DFT results

trigonal AlAs2In5Sb4 (space group P3m1, #156), +2% (0001) biaxial strain by MACE-MPA-0 (machine-learned potential) → lowest zone-center optical phonon frequency (negative if imaginary) 22.54 cm⁻¹
tetragonal Mg2Ni3Sc (space group P4/mmm, #123) by HSE12 (remark: without LO-TO splitting) → highest-frequency Γ mode without LO–TO splitting 342 cm⁻¹
MgZn2Se3 (space group Cmc21) by DFT-PBEsol → average high-frequency dielectric constant 6.268, long-wavelength refractive index n_∞ averaged over polarisation directions 2.503
alpha-VIr (space group Cmmm) by HSEsol (remark: without LO-TO splitting) → highest-frequency Γ mode without LO–TO splitting 400 cm⁻¹
tetragonal BaCa3Sr2 (space group P4/mmm, #123) by DFT-PBEsol → lowest zone-center optical phonon frequency (negative if imaginary) 52.99 cm⁻¹
trigonal C2Ta3Ti (space group P3m1, #156) by DFT-PBEsol (remark: doubtful: the cell is unstable against strain in DFT) → C11 442.5 GPa, C12 162.7 GPa, C13 110.2 GPa, C33 461.5 GPa, C44 -613.1 GPa
orthorhombic Ag3AuTe2Y4 (space group Imm2, #44) by MACE-MPA-0 (machine-learned potential) → isotropic shear modulus μ (Hill approximation) 22.27 GPa, Hill Young's modulus E_H 59.60 GPa, maximum phonon frequency at Γ (simulation cell) 200.2 cm⁻¹, Y2Ag2Te–Y2Au2Te mixing energy (P-6m2 endmembers as reference) -9.763 meV atom⁻¹, Poisson's ratio ν_H in the Hill approximation 0.338, longitudinal sound speed in the polycrystalline material 3.615 km s⁻¹
Sc2CoIn (space group P4/mmm), -1.5% biaxial strain in the (100) plane, other dimensions held by WC → density of states within about 0.2 eV of the Fermi energy 0.485 states/eV per atom, average Fermi velocity 4.218 10⁵ m/s, spin polarisation in the vicinity of the Fermi level 14.56 %, largest single-site spin moment (m_max) 0.902 μ_B